Within OFR2, InGa2AlP4 [C2/m] is found to have a calculated E_gap of 0.0 eV.
Within hybrid DFT (HSE06), Sc2RuNi [P4/mmm] (at 10 GPa) is found to have a calculated E_gap of 0.0 eV.
As measured, SnSrO3 (perovskite, Pnma) has an optical gap of 4.06 eV. SnSrO3 [No. 63] was studied in hybrid DFT (HSE06), where its calculated E_gap equals 4.2 eV.
ordered Cd0.75Zn0.25Te0.75S0.25 [No. 25] (-2% strain applied along the [001] axis) was studied in hybrid DFT (HSE06), where its calculated E_gap equals 1.3 eV.
SnPdTi6 [No. 200] was studied in DFT-LDA, where its calculated E_gap equals 0.0 eV.
Within AM05, Mn2LuGe2 [No. 69] is found to have a calculated E_gap of 0.0 eV.
cubic MoBaO3 was studied in WC, where its calculated E_gap equals 0.0 eV.
Within hybrid DFT (HSE06), Ag3AuTi2 [No. 99] (constrained to the Sc2AuAg3 lattice) is found to have a calculated E_gap of 0.0 eV.